Calculated properties

HSE run on TiSe(11-20) surface (space group P-6m2), 8.4 Å thick film (remark: doubtful: it includes the strain energy of another functional's geometry) finished: surface formation energy = 1.23 J m-2
r²SCAN+rVV10 run on IrScO4(010) surface (space group P21/c), 7.6 Å thick film finished: surface formation energy = 1.90 J m-2
r²SCAN run on NiPdHf(100) surface (space group I4mm), 8.2 Å thick film finished: surface formation energy = 2.24 J m-2
DFT-LDA run on Ni5Cr(10-10) surface (space group P-62m), 14.7 Å thick film (remark: doubtful: it includes the strain energy of another functional's geometry) finished: surface formation energy = 3.45 J m-2
HSE run on InTeS(110) surface (space group Cmcm), 11.3 Å thick film (remark: doubtful: it includes the strain energy of another functional's geometry) finished: surface formation energy = 0.47 J m-2
r²SCAN run on SrLaAgSe3 (space group P21/m), (010) surface, 8.5 Å film (remark: doubtful: it includes the strain energy of another functional's geometry) finished: surface formation energy = 0.74 J m-2
optB88-vdW run on TiSe2(001) surface (space group Fd-3m), 7.5 Å thick film (remark: doubtful: it includes the strain energy of another functional's geometry) finished: surface formation energy = 0.53 J m-2
GGA-PBEsol run on Cu8Ge(110) surface (space group I4/mmm), 10.7 Å thick film finished: surface formation energy = 1.86 J m-2
r²SCAN run on Fe4Rh5Zn (space group P4/mmm), (110) surface, 4.2 Å film finished: surface formation energy = 2.10 J m-2
MACE-MPA-0 (machine-learned potential) run on Hg2As3Br(010) surface (space group C2/c), 9.3 Å thick film finished: surface formation energy = 0.43 J m-2
HSE run on Ge5Si3C2(100) surface (space group Imm2), 3.6 Å thick film (remark: doubtful: it includes the strain energy of another functional's geometry) finished: surface formation energy = 1.00 J m-2
PET-OMat-S (machine-learned potential) run on Ti5GeSb2(101) surface (space group I4/mcm), 4.6 Å thick film finished: surface formation energy = 1.19 J m-2